We ran DFT-r2SCAN on S4Sc2Zn (space group Fd-3m) and found that its magnetic moment per atom is 0.00 μB per atom.
We ran DFT-PBE on RuSiSr (space group P4/nmm) (no spin) and found that its formation energy is -0.58 eV per atom.